Relaxed structures from a DFT study of these cases:
- C on O's site with added H near the interface of amorphous SiO2 on amorphous InGaZnO4
- C on O's site near the interface of amorphous SiO2 on amorphous InGaZnO4

They can include metastable forms and reference structures, such as a clean host or a free molecule. Learned potentials proposed many of the starting structures, and made any amorphous part.

A periodic cell (CGa20In20O149Si35Zn20, charge -1, net moment 1 μB), relaxed in r2SCAN:
245
Lattice="11 0 0 0 11 0 0 0 26.3236" pbc="T T T"
In 8.673 5.626 0.007
O 6.729 4.775 0.083
Si 8.935 10.234 0.122
O 9.513 0.695 0.305
O 2.045 7.44 0.294
O 6.564 2.109 0.419
O 4.487 3.96 0.478
Ga 6.058 0.36 0.607
Zn 8.698 2.31 0.597
O 2.027 10.342 0.614
O 2.411 2.308 0.714
Zn 0.831 5.89 0.681
In 5.188 6.016 0.867
O 6.083 7.901 1.303
O 9.043 9.376 1.464
Ga 1.511 8.774 1.61
O 0.136 7.458 1.804
Zn 3.055 3.811 1.964
In 8.295 7.528 1.997
O 1.162 4.566 2.08
In 1.99 0.901 2.195
O 9.062 3.423 2.175
O 6.095 10.857 2.364
Zn 5.006 9.12 2.62
O 4.338 5.413 2.701
Ga 10.773 3.555 2.835
O 2.94 8.341 2.76
C 10.727 7.067 3.046
O 0.917 10.088 3.021
O 0.41 1.873 3.152
O 6.025 2.835 3.166
O 3.621 10.818 3.233
O 3.151 2.464 3.446
Zn 7.904 2.538 3.432
Zn 7.558 10.351 3.622
Ga 5.594 4.507 3.773
O 7.872 8.506 3.831
Zn 3.703 6.907 3.865
In 5.084 1.141 3.951
O 7.046 5.611 3.984
O 8.625 0.88 4.131
Zn 0.74 5.815 4.149
Ga 2.408 9.708 4.072
O 5.106 8.166 4.389
In 10.694 0.56 4.603
O 10.444 4.277 4.586
In 9.863 8.167 4.672
O 2.45 6.018 5
Zn 6.81 7.332 5.045
Ga 2.62 2.148 5.19
O 6.299 10.888 5.202
O 1.769 0.516 5.35
In 8.497 4.877 5.358
O 4.802 4.507 5.453
O 7.351 3.112 5.589
O 2.59 8.945 5.685
O 10.411 9.828 5.7
O 4.306 1.788 5.894
O 8.657 6.874 5.928
Zn 5.185 9.358 5.959
O 0.212 6.984 6.087
In 7.933 1.134 6.273
O 10.115 1.725 6.326
O 1.916 3.467 6.331
Ga 3.219 4.901 6.346
Zn 10.891 3.51 6.431
Ga 1.913 7.454 6.536
Ga 5.726 3.466 6.719
O 6.262 7.907 7.012
In 2.034 10.433 7.206
O 9.482 4.701 7.323
O 3.057 6.332 7.479
Ga 10.001 6.601 7.461
O 4.297 10.106 7.529
O 6.183 1.785 7.591
Zn 10.029 9.809 7.589
O 8.134 10.517 7.598
Ga 4.546 0.933 7.661
O 6.613 4.873 7.688
O 4.046 3.824 7.905
Ga 7.557 8.796 7.956
O 2.773 1.194 8.202
O 1.634 8.577 8.181
O 9.263 8.109 8.312
Zn 10.356 1.565 8.36
Ga 2.406 2.968 8.424
Zn 5.69 6.559 8.401
O 0.351 10.923 8.429
O 8.53 2.185 8.492
Ga 8.001 3.987 8.598
O 0.563 3.189 8.738
O 0.373 6.124 8.76
Ga 6.898 1.398 9.37
In 2.296 6.91 9.412
O 4.365 7.586 9.516
Ga 10.784 4.64 9.631
O 5.075 0.662 9.665
O 6.854 9.003 9.662
In 4.776 9.569 9.719
Zn 4.86 4.038 9.827
O 6.644 3.234 9.921
O 8.954 4.863 9.947
Zn 0.936 9.597 9.936
O 3.13 2.991 10.235
O 6.28 6.043 10.445
O 3.49 5.507 10.59
O 2.861 10.078 10.734
O 10.335 10.298 10.833
O 7.686 0.644 10.873
In 8.39 9.583 10.917
In 3.151 1.083 10.955
O 1.384 7.973 11.082
Ga 7.932 5.802 11.224
O 0.54 4.931 11.308
Ga 4.777 6.689 11.325
O 9.766 2.482 11.422
Zn 2.367 4.217 11.53
O 8.968 7.255 11.675
Ga 10.583 0.864 11.805
In 7.729 2.63 11.785
O 1.278 1.57 11.958
O 4.755 8.453 12.055
In 0.138 6.867 12.332
O 5.702 2.487 12.352
Zn 10.574 3.799 12.601
O 7.618 4.605 12.599
In 2.689 8.904 12.709
O 7.58 9.425 12.84
O 3.593 1.077 13.048
O 4.567 5.683 13.092
O 9.924 0.023 13.382
O 2.181 6.833 13.373
Si 5.098 1.502 13.526
O 2.45 4.135 13.47
Ga 5.747 9.162 13.524
O 5.923 0.099 13.615
Zn 8.51 7.851 13.563
Zn 7.905 0.183 13.66
O 10.259 5.46 13.65
O 10.411 8.358 13.681
O 1.367 10.137 13.757
In 5.955 4.18 13.894
Si 3.107 5.596 13.897
In 1.895 1.989 13.994
O 8.206 2.064 14.005
O 10.851 2.65 14.14
Si 10.828 9.857 14.125
O 6.616 7.725 14.416
O 4.057 9.188 14.505
O 5.078 2.492 14.779
Si 9.456 2.51 14.966
Si 9.752 5.418 15.183
O 8.636 6.61 15.379
O 9.08 3.992 15.526
O 6.341 5.259 15.543
O 3.385 5.66 15.492
Si 6.984 6.693 15.624
O 10.342 9.996 15.683
O 2.05 1.97 15.988
Si 4.048 9.678 16.066
O 9.709 1.516 16.214
O -0.001 5.676 16.161
O 5.364 10.604 16.211
O 2.739 10.492 16.525
O 7.881 10.735 16.48
Si 9.489 10.973 16.645
O 4.343 3.746 17.038
Si 3.562 5.137 17.021
O 6.667 7.36 17.061
O 4.253 8.464 17.1
Si 6.481 0.192 17.197
Si 2.455 0.976 17.163
O 6.301 1.795 17.312
O 2.066 4.987 17.652
Si 0.529 5.493 17.665
Si 4.964 2.538 17.886
Si 5.277 7.497 17.89
O 3.79 1.424 17.996
O 4.446 6.117 17.973
O 9.935 10.7 18.165
O 1.28 0.876 18.277
O 0.458 6.968 18.346
O 10.571 4.472 18.489
O 6.359 10.564 18.681
Si 10.908 0.633 19.073
O 10.047 1.99 19.302
O 5.437 3.124 19.329
O 5.75 8.099 19.329
O 2.518 8.08 19.629
Si 10.375 3.493 19.769
Si 1.087 7.328 19.781
Si 5.829 9.641 19.89
O 3.232 4.055 20.328
O 4.292 9.925 20.345
O 0.214 10.93 20.49
O 0.773 3.367 20.561
Si 4.815 3.897 20.588
O 1.317 5.936 20.559
O 0.115 8.302 20.635
O 9.249 4.062 20.792
O 5.385 5.407 20.795
Si 3.284 8.786 20.884
Si 1.837 4.477 20.99
O 6.736 9.935 21.184
Si 0.555 9.661 21.426
O 4.014 7.598 21.725
O 2.142 9.535 21.753
O 5.09 3.05 21.931
Si 5.046 6.388 22.046
Si 8.889 4.056 22.377
O 6.433 7.01 22.525
O 7.651 3.053 22.623
O 1.953 4.497 22.583
Si 6.735 10.448 22.748
O 10.808 9.806 22.838
O 6.106 0.931 22.935
O 8.496 5.515 22.931
Si 6.17 2.53 23.013
O 8.858 8.084 22.951
O 8.31 10.623 23.145
O 10.209 3.666 23.233
O 4.386 5.423 23.198
Si 7.82 6.912 23.331
Si 9.394 9.498 23.543
O 5.937 9.419 23.66
Si 2.92 4.988 23.753
O 2.332 6.401 24.326
O 5.748 3.078 24.49
O 2.878 3.717 24.774
Si 10.466 3.796 24.835
O 2.849 9.145 24.766
O 2.643 0.93 24.883
O 7.532 7.011 24.934
O 0.557 2.652 25.194
O 9.59 9.445 25.151
Si 2.913 7.588 25.262
Si 2.141 2.406 25.443
O 9.009 3.61 25.543
O 10.845 5.274 25.455
In 6.121 8.601 25.498
O 4.473 7.219 25.579
Si 3.029 10.527 25.64
Si 5.846 3.434 26.073
O 7.298 10.304 26.067
O 4.578 10.533 26.176

A periodic cell (CGa20In20O149Si35Zn20, charge +2), relaxed in r2SCAN:
245
Lattice="11 0 0 0 11 0 0 0 26.3236" pbc="T T T"
O 7.568 9.92 0.143
Si 9.252 10.056 0.124
O 6.758 1.984 0.325
Zn 0.441 6.259 0.339
O 1.711 7.843 0.276
O 9.621 0.544 0.53
Zn 8.859 2.226 0.57
O 4.529 3.626 0.598
O 2.061 10.58 0.62
Ga 6.335 0.246 0.668
In 5.015 5.807 0.704
O 2.019 2.665 0.8
O 10.072 9.043 1.127
O 6.021 7.658 1.368
Ga 0.893 9.169 1.39
In 1.897 1.039 2.123
O 9.107 3.246 2.224
Zn 2.995 3.803 2.158
In 7.953 6.8 2.182
C 0.078 6.69 2.258
O 6.335 10.772 2.434
Zn 5.271 9.046 2.61
O 4.391 5.292 2.675
O 1.248 4.517 2.805
O 0.798 7.614 2.801
Ga 10.722 3.469 3.035
O 10.116 6.276 3.003
O 1.047 10.181 3.004
O 6.103 2.639 3.082
O 3.844 10.336 3.172
O 0.456 1.821 3.372
O 3.266 2.139 3.388
Zn 7.988 2.281 3.464
Ga 5.718 4.311 3.651
O 8.239 8.286 3.675
Zn 7.645 10.098 3.797
In 5.154 0.932 3.896
O 7.142 5.511 3.865
Zn 4.141 6.67 4.064
O 8.724 0.625 4.212
Ga 2.419 9.907 4.212
O 5.377 8.026 4.337
In 10.126 7.816 4.624
In 10.75 0.396 4.696
Zn 1.023 5.151 4.662
O 10.301 4.07 4.784
O 2.724 6.014 5.07
Zn 7.039 7.29 5.137
Ga 2.723 2.08 5.191
O 6.33 10.684 5.213
O 4.931 4.379 5.35
O 1.946 0.378 5.373
O 7.41 2.798 5.438
O 2.887 8.798 5.541
In 8.384 4.671 5.577
O 10.814 9.494 5.566
O 4.441 1.732 5.857
O 8.785 6.709 5.878
O 0.405 6.654 5.963
Zn 5.179 9.251 5.992
O 1.96 3.534 6.058
In 8.031 0.946 6.357
Ga 3.444 4.799 6.426
Ga 2.128 7.336 6.416
O 10.23 1.46 6.451
Ga 5.809 3.182 6.565
Zn 10.915 3.268 6.582
O 6.345 7.838 7.027
In 2.157 10.277 7.282
O 6.844 4.566 7.356
O 9.593 4.55 7.402
Ga 10.154 6.399 7.433
O 8.429 10.2 7.362
O 3.421 6.334 7.495
Zn 10.288 9.472 7.489
O 6.252 1.572 7.603
O 4.314 10.025 7.59
Ga 4.561 0.849 7.723
O 4.063 3.708 7.89
O 1.597 8.359 7.909
O 2.768 1.192 8.04
Ga 7.695 8.651 8.024
Zn 5.278 6.807 8.301
O 9.387 7.871 8.275
Zn 10.361 1.296 8.516
O 8.563 2.041 8.528
O 0.453 10.698 8.467
Ga 2.448 2.895 8.567
Ga 8.042 3.875 8.61
O 0.588 3.053 8.738
O 0.545 5.899 8.655
Ga 6.85 1.417 9.44
In 2.224 6.951 9.409
Ga 10.776 4.54 9.634
O 4.211 7.759 9.634
O 5.003 0.706 9.714
O 6.938 9.104 9.653
Zn 4.889 4.136 9.848
O 6.641 3.258 9.877
O 8.942 4.9 9.898
In 4.858 9.64 9.986
Zn 0.904 9.773 10.182
O 3.176 3.006 10.293
O 6.167 6.065 10.303
O 3.452 5.548 10.545
O 10.258 10.578 10.807
O 2.833 10.165 10.878
O 7.575 0.691 10.951
O 1.284 8.044 11.01
Ga 7.854 5.866 11.113
In 8.381 9.697 11.052
In 3.18 1.158 11.166
O 0.504 4.987 11.291
Ga 4.73 6.737 11.329
O 9.706 2.607 11.419
Zn 2.332 4.282 11.529
O 8.867 7.333 11.628
Ga 10.555 1.042 11.926
In 7.663 2.664 11.86
O 1.27 1.717 12.014
O 4.806 8.549 12.06
O 5.604 2.529 12.336
In 0.079 6.947 12.306
O 7.518 4.695 12.515
Zn 10.477 3.937 12.612
In 2.694 8.977 12.806
O 7.588 9.517 12.958
O 4.536 5.782 13.064
O 3.555 1.155 13.224
O 2.158 6.924 13.33
O 9.881 0.115 13.422
O 2.426 4.239 13.462
Si 5.09 1.59 13.597
O 10.169 5.583 13.636
Zn 8.459 7.856 13.569
O 10.35 8.444 13.621
Ga 5.75 9.239 13.59
O 5.904 0.181 13.662
O 1.313 10.195 13.746
Zn 7.872 0.238 13.914
In 5.94 4.299 13.913
Si 3.083 5.694 13.892
O 8.171 2.164 14.018
In 1.855 2.165 14.066
O 10.797 2.757 14.113
Si 10.78 9.921 14.133
O 6.56 7.74 14.397
O 4.047 9.258 14.53
O 5.158 2.605 14.819
Si 9.423 2.617 14.979
Si 9.719 5.527 15.198
O 8.606 6.717 15.412
O 9.053 4.096 15.535
O 3.379 5.736 15.476
O 6.337 5.326 15.581
Si 6.948 6.773 15.654
O 10.291 10.039 15.689
O 2.029 2.136 16.038
O 0.003 5.768 16.121
Si 4.005 9.773 16.096
O 9.714 1.592 16.186
O 5.335 10.677 16.256
O 7.842 10.867 16.397
O 2.697 10.622 16.476
Si 9.459 0.056 16.633
O 4.326 3.807 17.039
Si 3.535 5.192 17.012
O 6.597 7.482 17.053
O 4.17 8.553 17.125
Si 6.464 0.266 17.231
Si 2.419 1.084 17.17
O 6.267 1.86 17.404
O 2.036 5.033 17.622
Si 0.521 5.594 17.636
Si 4.915 2.616 17.935
Si 5.206 7.575 17.892
O 3.747 1.494 18.023
O 4.402 6.184 17.961
O 1.22 0.956 18.243
O 9.856 10.816 18.164
O 0.501 7.079 18.283
O 10.521 4.633 18.479
O 6.446 10.575 18.693
Si 10.842 0.778 19.036
O 10.005 2.148 19.22
O 5.686 8.138 19.339
O 5.314 3.226 19.388
O 2.531 8.191 19.593
Si 10.27 3.644 19.738
Si 1.084 7.469 19.726
Si 5.83 9.675 19.885
O 4.301 10.055 20.294
O 3.076 4.157 20.389
O 0.147 0.133 20.473
O 0.098 8.492 20.495
Si 4.658 3.992 20.633
O 1.257 6.118 20.594
O 0.598 3.573 20.651
O 9.05 4.144 20.698
Si 3.264 8.943 20.834
O 5.238 5.498 20.855
Si 1.705 4.646 21.056
O 6.695 9.84 21.233
Si 0.533 9.825 21.319
O 3.961 7.78 21.744
O 2.116 9.721 21.667
O 4.896 3.144 21.987
Si 4.946 6.539 22.056
Si 8.723 4.096 22.28
O 6.359 7.132 22.517
O 7.474 3.13 22.592
O 6.002 0.929 22.749
O 1.845 4.701 22.668
O 10.774 9.899 22.724
Si 6.697 10.471 22.742
Si 6.019 2.517 22.95
O 8.406 5.556 22.905
O 8.805 8.151 22.883
O 10.05 3.647 23.102
O 8.269 10.716 23.118
O 4.281 5.666 23.288
Si 7.769 6.983 23.25
Si 9.373 9.579 23.41
Si 2.802 5.265 23.813
O 5.989 9.54 23.836
O 2.192 6.68 24.398
O 5.604 2.877 24.487
Si 10.441 3.793 24.656
O 2.92 9.406 24.823
O 0.626 2.728 24.938
O 7.504 7.026 24.881
O 2.821 4.092 24.961
O 9.685 9.511 24.991
O 2.904 1.247 25.105
O 10.74 5.335 25.203
Si 2.768 7.865 25.339
Si 2.15 2.676 25.498
O 9.075 3.53 25.523
In 6.129 8.533 25.571
Si 3.186 10.753 25.729
O 4.268 7.356 25.791
Si 5.839 3.224 26.04
In 8.532 5.539 26.099
O 6.599 4.683 26.192
O 4.721 10.589 26.313

A periodic cell (CGa20In20O149Si35Zn20, charge +6), relaxed in r2SCAN:
245
Lattice="11 0 0 0 11 0 0 0 26.3236" pbc="T T T"
O 7.458 9.72 0.041
Zn 0.959 5.657 0.06
Si 9.094 9.882 0.081
O 4.693 10.264 0.18
O 6.759 1.803 0.452
Zn 8.999 1.808 0.496
O 2.194 2.397 0.538
O 4.663 3.564 0.492
O 1.863 7.417 0.53
O 9.739 8.37 0.586
Ga 6.302 0.055 0.696
O 2.089 10.34 0.788
In 5.406 5.585 0.948
O 9.411 0.083 1.066
O 6.357 7.427 1.424
O 9.239 6.393 1.467
C 9.294 7.648 1.543
O 8.985 3.524 1.58
Zn 2.987 3.833 1.608
O 1.095 4.701 1.725
Ga 1.977 8.755 1.831
In 1.846 1.144 2.086
Zn 5.224 8.905 2.061
Ga 10.639 3.699 2.359
O 6.233 10.524 2.487
O 10.988 1.857 2.585
O 4.001 5.262 2.572
O 8.899 8.248 2.639
O 3.549 8.314 2.601
Zn 7.508 2.919 2.843
O 6.692 4.834 2.778
O 3.161 0.059 3.23
O 5.604 2.49 3.2
In 7.262 6.768 3.231
O 0.873 9.107 3.328
O 2.429 2.974 3.531
Ga 5.13 4.185 3.634
Zn 1.569 4.887 3.801
O 10.627 4.642 3.942
Zn 3.929 6.963 3.909
In 5.012 0.718 3.987
O 8.181 1.404 4.029
Zn 7.631 10.492 4.022
In 10.281 1.046 4.342
In 10.133 8.219 4.449
Ga 2.127 10.094 4.404
O 5.734 7.335 4.556
O 2.454 6.172 4.899
O 8.546 6.718 4.924
O 9.484 10.132 5
O 1.243 0.597 5.184
Ga 2.385 2.202 5.23
O 6.138 10.53 5.25
O 4.719 4.582 5.372
O 3.028 8.923 5.449
In 9.286 4.668 5.48
O 7.367 3.79 5.62
O 3.981 1.453 5.694
O 9.911 2.502 5.829
O 0.148 7.321 5.981
Zn 6.894 6.809 6.097
In 7.851 1.78 6.198
Zn 4.937 9.272 6.157
Ga 3.17 5.083 6.328
Ga 1.963 7.672 6.335
O 1.953 3.614 6.379
Ga 5.8 3.999 6.765
Zn 9.851 10.371 7.075
O 6.06 2.186 7.333
O 6.292 8.248 7.259
O 9.412 5.396 7.439
O 2.92 6.542 7.432
O 8.009 0.1 7.517
Ga 4.497 1.103 7.513
Zn 10.66 2.542 7.561
Ga 10.235 7.103 7.624
O 6.613 5.486 7.672
O 4.158 10.283 7.674
O 9.213 8.625 7.774
O 4.116 4.163 7.871
O 1.422 8.74 7.872
Ga 7.513 9.4 8.01
In 1.948 10.681 7.978
O 10.924 0.601 8.113
O 2.756 1.569 8.146
O 8.611 2.68 8.297
Ga 2.43 3.352 8.357
Ga 8.029 4.483 8.594
O 0.63 3.597 8.828
Zn 5.818 7.097 8.798
O 0.337 6.623 9.013
Ga 6.824 1.823 9.178
O 5.144 1.004 9.432
In 2.343 7.337 9.362
Zn 9.712 1.254 9.664
Ga 10.809 5.006 9.684
O 4.325 8.035 9.662
O 6.63 3.612 9.767
Zn 4.836 4.376 9.769
O 6.934 9.359 9.768
In 4.805 9.998 9.977
O 2.518 10.505 10.048
O 8.988 5.087 10.071
O 3.135 3.31 10.209
O 7.897 1.009 10.501
O 3.511 5.823 10.513
O 6.307 6.409 10.599
In 3.024 1.377 10.773
Zn 0.883 9.815 10.787
O 10.295 10.744 10.948
In 8.395 9.774 11.188
O 1.576 8.163 11.325
O 10.005 2.516 11.418
O 0.595 5.173 11.35
Ga 7.96 6.028 11.352
Zn 2.449 4.539 11.533
Ga 4.726 6.908 11.452
O 9.002 7.523 11.725
In 7.952 2.759 11.836
O 4.29 0.349 12.039
O 4.705 8.608 12.233
O 1.574 1.604 12.286
Ga 10.792 1.141 12.444
O 5.993 2.422 12.441
O 7.567 4.692 12.543
In 0.192 6.997 12.465
Zn 10.806 3.966 12.663
O 4.436 5.688 13.056
O 7.604 9.618 13.072
Si 5.079 1.245 13.155
In 2.791 8.883 13.186
O 2.239 4.322 13.487
O 10.208 5.537 13.64
O 2.135 6.933 13.618
O 9.916 10.991 13.597
In 5.823 4.142 13.714
Zn 8.537 7.946 13.706
Ga 5.795 9.204 13.715
O 1.364 10.191 13.815
O 10.438 8.384 13.851
O 5.907 0.15 14.001
O 8.3 2.131 14.018
O 4.19 2.283 14.034
O 10.887 2.559 14.028
Si 3.053 5.659 14.01
Zn 7.864 0.246 14.27
In 2.12 2.292 14.276
O 6.625 7.58 14.272
Si 10.87 9.865 14.339
O 4.166 9.15 14.75
Si 9.541 2.544 15.012
Si 9.809 5.487 15.222
O 6.383 5.075 15.372
O 8.612 6.586 15.422
O 3.503 5.596 15.537
Si 6.942 6.553 15.532
O 9.264 4.016 15.577
O 10.462 9.986 15.898
O 0.119 5.79 16.091
O 9.822 1.526 16.218
O 1.937 2.02 16.221
Si 4.086 9.633 16.327
O 7.954 10.834 16.44
O 5.471 10.418 16.522
O 2.807 10.554 16.584
Si 9.576 0.022 16.772
O 4.425 3.616 16.948
O 6.507 7.252 16.9
Si 3.624 5.01 17.062
Si 2.458 0.981 17.321
O 4.116 8.346 17.272
Si 6.596 0.147 17.384
O 6.305 1.737 17.46
O 2.107 4.859 17.604
Si 0.64 5.554 17.609
Si 5.245 7.375 17.915
Si 4.974 2.522 18.01
O 4.494 5.954 18.048
O 3.788 1.434 18.15
O 0.737 7.033 18.249
O 9.87 10.795 18.317
O 1.302 0.745 18.406
O 10.588 4.631 18.417
O 6.709 10.489 18.845
Si 10.903 0.726 19.181
O 10.123 2.133 19.209
O 5.877 7.979 19.277
O 5.356 3.266 19.398
Si 10.392 3.639 19.68
Si 1.214 7.434 19.727
O 2.736 7.99 19.714
Si 6.003 9.482 19.904
O 4.475 9.903 20.267
O 0.26 8.564 20.367
O 0.755 3.559 20.55
O 3.224 4.384 20.483
O 9.153 4.135 20.614
O 0.184 0.162 20.659
Si 4.781 4.029 20.692
O 1.18 6.121 20.667
Si 3.438 8.84 20.9
O 5.523 5.456 21.028
Si 1.761 4.683 21.067
O 6.801 9.497 21.299
Si 0.684 9.791 21.34
O 2.275 9.666 21.668
O 4.202 7.747 21.87
O 4.928 3.077 22
Si 8.816 3.983 22.175
Si 5.114 6.464 22.224
O 6.129 0.816 22.483
O 7.511 3.097 22.483
O 1.824 4.681 22.695
Si 6.81 10.362 22.679
Si 6.11 2.374 22.844
O 10.944 9.691 22.761
O 10.131 3.385 22.924
O 8.615 5.434 22.889
O 6.448 6.978 23.013
O 8.396 10.643 22.956
O 8.91 8.076 23.136
O 4.311 5.553 23.341
Si 8.011 6.789 23.447
Si 9.5 9.57 23.404
Si 2.919 4.922 23.816
O 6.085 9.626 23.917
O 5.773 2.554 24.446
Si 10.478 3.28 24.478
O 0.721 2.271 24.708
O 3.012 3.538 24.664
O 2.326 6.12 24.848
O 2.94 0.754 25.009
O 2.944 8.976 25.027
O 9.776 9.88 24.981
O 7.88 6.746 25.103
Si 2.246 2.223 25.238
O 9.121 2.85 25.261
O 10.694 4.776 25.251
In 6.271 8.203 25.322
Si 2.956 7.456 25.597
Si 3.186 10.383 25.84
O 4.516 7.085 25.908
Si 5.949 3.029 25.962
O 6.786 4.442 26.078
In 8.743 4.95 26.08

A periodic cell (CGa20In20O149Si35Zn20, charge +6), relaxed in r2SCAN:
245
Lattice="11 0 0 0 11 0 0 0 26.3236" pbc="T T T"
O 6.785 4.471 0.015
Si 9.114 9.904 -0.002
Zn 8.985 1.977 0.146
O 7.49 9.681 0.091
O 4.609 10.444 0.051
O 1.677 7.51 0.316
O 6.792 1.779 0.365
O 4.614 3.463 0.382
Ga 6.258 0.033 0.516
O 9.471 0.297 0.64
In 5.033 5.569 0.579
Zn 0.333 6.062 0.623
O 2.063 2.729 0.729
O 2.038 10.489 0.763
O 10.077 8.903 1.015
O 6.291 7.283 1.081
O 9.394 6.246 1.385
O 9.086 3.395 1.549
Ga 1.967 8.822 1.614
Zn 2.76 4.045 2.045
In 2 1.201 2.105
O 0.979 4.974 2.205
Zn 5.291 8.683 2.181
C 10.186 8.899 2.273
O 6.13 10.474 2.326
O 3.448 8.198 2.377
Ga 10.627 3.684 2.468
O 4.279 5.204 2.55
In 7.705 6.643 2.552
O 0.163 1.89 2.723
Zn 7.653 2.76 2.655
O 0.363 8.798 2.8
O 9.14 8.929 3.037
O 5.782 2.525 3.128
O 3.191 10.868 3.204
O 7.204 4.767 3.384
O 2.845 2.694 3.509
Zn 7.685 10.45 3.521
In 5.034 0.765 3.731
Ga 5.428 4.224 3.68
Zn 3.88 6.86 3.664
O 8.28 1.247 3.838
O 5.817 7.479 3.78
O 10.376 4.278 4.24
Zn 0.852 5.498 4.293
In 10.345 1.118 4.405
O 8.405 6.837 4.689
O 2.531 6.199 4.875
Ga 2.673 10.596 4.941
O 6.298 10.635 5.093
Ga 2.451 2.283 5.244
In 8.598 4.733 5.183
In 9.762 8.341 5.199
O 1.295 0.752 5.307
O 9.76 10.316 5.341
O 4.811 4.581 5.401
Zn 6.664 7.341 5.433
O 3.19 8.944 5.43
O 3.893 1.044 5.634
O 7.2 3.359 5.756
O 0.273 7.052 5.839
In 7.547 1.293 5.989
O 9.66 1.868 6.193
Zn 5.062 9.471 6.218
Ga 3.241 5.062 6.313
Ga 2.092 7.675 6.293
O 1.972 3.66 6.351
Ga 5.761 3.836 6.871
O 6.299 8.144 7.09
Zn 9.877 0.028 7.158
O 9.435 5.025 7.154
O 9.174 8.15 7.331
Zn 10.213 3.148 7.441
O 3.034 6.516 7.402
O 5.981 1.967 7.466
Ga 10.289 6.655 7.481
O 7.911 10.91 7.613
Ga 4.439 0.997 7.691
O 6.602 5.236 7.818
O 1.505 8.65 7.813
O 4.206 10.183 7.785
O 4.064 4.02 7.888
Ga 7.697 9.121 7.948
O 2.698 1.479 8.033
In 1.86 10.595 8.209
Ga 2.327 3.237 8.37
O 10.977 0.383 8.598
O 8.579 2.581 8.612
Zn 5.829 6.87 8.669
O 0.53 3.524 8.814
Ga 7.846 4.287 8.841
O 0.381 6.415 8.907
Ga 6.839 1.617 9.259
In 2.349 7.225 9.339
O 4.385 7.844 9.584
O 5.096 0.842 9.666
O 7.073 9.114 9.688
Zn 9.802 1.352 9.824
Zn 4.756 4.233 9.821
Ga 10.811 4.915 9.799
O 6.514 3.393 9.948
In 4.904 9.776 9.933
O 8.977 5.146 10.012
O 3.041 3.168 10.213
O 2.595 10.423 10.206
O 3.494 5.708 10.549
O 7.875 0.851 10.625
O 6.333 6.305 10.581
Zn 0.858 9.796 10.889
In 3.116 1.28 10.98
O 1.546 8.086 11.223
In 8.418 9.744 11.187
O 10.317 10.748 11.177
O 0.583 5.123 11.431
Ga 7.967 6 11.397
Ga 4.763 6.832 11.42
O 9.928 2.504 11.534
Zn 2.42 4.423 11.583
O 9.021 7.485 11.755
In 7.841 2.619 11.938
O 4.79 8.624 12.123
O 1.569 1.744 12.37
O 4.058 0.299 12.511
In 0.271 6.994 12.54
Ga 10.816 1.149 12.566
O 5.865 2.364 12.551
O 7.581 4.617 12.553
Zn 10.652 3.967 12.72
O 4.522 5.735 13.072
In 2.897 9.037 13.105
O 7.625 9.618 13.069
Si 5.025 1.235 13.437
O 2.322 4.398 13.541
O 2.243 7.039 13.579
O 9.913 0.03 13.749
O 10.183 5.57 13.673
Zn 8.56 7.934 13.707
Ga 5.853 9.2 13.707
O 1.335 10.193 13.713
In 5.837 4.136 13.8
O 10.447 8.389 13.878
Si 3.136 5.755 14.016
O 5.978 0.139 14.132
O 8.267 2.15 14.11
O 10.869 2.596 14.107
Zn 7.922 0.221 14.342
O 4.241 2.333 14.343
O 6.659 7.569 14.27
In 2.128 2.412 14.378
Si 10.891 9.862 14.376
O 4.225 9.132 14.722
Si 9.524 2.559 15.093
Si 9.815 5.512 15.267
O 6.43 5.097 15.426
O 3.575 5.696 15.548
O 8.635 6.621 15.486
O 9.271 4.045 15.642
Si 6.968 6.584 15.568
O 10.563 9.979 15.954
O 0.163 5.831 16.067
O 9.81 1.519 16.278
O 1.86 2.019 16.295
Si 4.119 9.617 16.305
O 2.873 10.599 16.501
O 8.002 10.778 16.475
O 5.526 10.328 16.584
Si 9.622 10.994 16.805
O 4.436 3.66 16.931
O 6.512 7.317 16.909
Si 3.673 5.072 17.067
O 4.078 8.325 17.242
Si 2.487 0.97 17.333
O 6.319 1.73 17.346
Si 6.632 0.141 17.39
O 2.15 4.936 17.584
Si 0.67 5.597 17.592
Si 5.25 7.428 17.927
Si 5.02 2.541 17.95
O 3.829 1.458 18.118
O 4.548 5.983 18.077
O 10.627 4.618 18.34
O 0.702 7.066 18.255
O 9.916 10.74 18.344
O 1.387 0.622 18.45
O 6.733 10.59 18.898
O 10.208 2.097 19.12
Si 10.959 0.677 19.186
O 5.486 3.272 19.317
O 5.872 8.081 19.269
Si 10.463 3.605 19.59
O 2.706 8.124 19.642
Si 1.237 7.447 19.723
Si 6.007 9.569 19.936
O 4.475 9.985 20.283
O 0.838 3.522 20.425
O 3.312 4.253 20.373
O 9.24 4.091 20.533
O 0.26 8.503 20.457
Si 4.887 4.028 20.611
O 1.353 6.086 20.583
O 0.164 0.135 20.681
O 5.508 5.515 20.922
Si 3.417 8.911 20.865
Si 1.866 4.612 20.964
O 6.796 9.567 21.337
Si 0.674 9.776 21.38
O 2.269 9.711 21.68
O 4.136 7.766 21.791
O 5.146 3.115 21.92
Si 8.905 3.979 22.097
Si 5.064 6.493 22.133
O 7.754 2.896 22.398
O 6.15 0.822 22.616
O 1.914 4.557 22.578
O 8.391 5.396 22.674
Si 6.273 2.406 22.817
O 8.911 7.987 22.831
O 10.937 9.696 22.805
Si 6.809 10.361 22.76
O 10.289 3.701 22.91
O 6.38 7.077 22.884
O 8.396 10.564 23.117
Si 7.934 6.789 23.246
O 4.316 5.56 23.259
Si 9.483 9.404 23.366
Si 2.832 5.138 23.731
O 6.053 9.622 23.98
O 2.176 6.526 24.324
O 5.956 2.769 24.388
Si 10.534 3.638 24.494
O 0.672 2.539 24.843
O 2.871 3.951 24.855
O 7.839 6.766 24.901
O 2.783 9.223 24.958
O 9.698 9.316 24.98
O 9.063 3.229 25.1
O 2.862 1.091 25.155
O 10.764 5.055 25.343
Si 2.729 7.634 25.34
In 6.25 8.142 25.313
Si 2.188 2.582 25.421
O 4.276 7.188 25.747
Si 3.11 10.606 25.774
Si 5.99 3.062 25.957
In 8.697 5.166 26.052
